At the DFT (PBEsol) level, SnMgPb2Te4 (space group P4mm) shows a formation energy of -0.44 eV per atom. According to SevenNet-l3i5+D3(BJ) (machine-learned potential), Cd6MgSe3Te4 (space group R3m) has a formation energy of -0.51 eV per atom. According to MS2, PbRhHfLi (space group F-43m) has a formation energy of -0.53 eV per atom. At the HSE06 hybrid DFT level, SrBa5S2Se4 (space group C2/m) shows a formation energy of -2.28 eV per atom. At the OFR2 level, NbTaAsP (space group Pc) shows a formation energy of -0.83 eV per atom. At the PET-OMAD-S (machine-learned potential) level, CdHgTe2 (space group P3m1) shows a formation energy of -0.25 eV per atom. At the mBEEF level, VTa2ZrSi2 (space group Cm) (remark: doubtful: it includes the strain energy of another functional's geometry) shows a formation energy of -0.45 eV per atom. According to HSE06 hybrid DFT, GaIn3P3As (space group R3m) has a formation energy of -0.35 eV per atom. At the PET-OMAD-S (machine-learned potential) level, defect chalcopyrite Ga2ZnSe4 shows a formation energy of -0.62 eV per atom. According to rVV10, PtCl3I (space group C2/m) has a formation energy of -0.63 eV per atom. At the HSE06 hybrid DFT level, Al2S2Se (space group I41md) shows a formation energy of -1.14 eV per atom. At the RPA@r²SCAN level, TiSe (space group Pnma) shows a formation energy of -1.26 eV per atom. Experiment gives TiSe (phase not stated) a formation enthalpy of -222 kJ/mol (298.15 K, provisional value, uncertainty 42 kJ/mol, phase homogeneity range uncertain, calorimetry). According to r2SCAN meta-GGA, MgCaZn3O5 (space group Imm2) has a formation energy of -2.10 eV per atom. At the DFT (PBEsol) level, PtNi4Al5 (space group P4/mmm) shows a formation energy of -0.72 eV per atom. According to HSE06 hybrid DFT, Rh2NiScB2 (space group Cccm) has a formation energy of -0.72 eV per atom. According to OFR2, Al2Ga3InP6 (space group P3m1) has a formation energy of -0.48 eV per atom.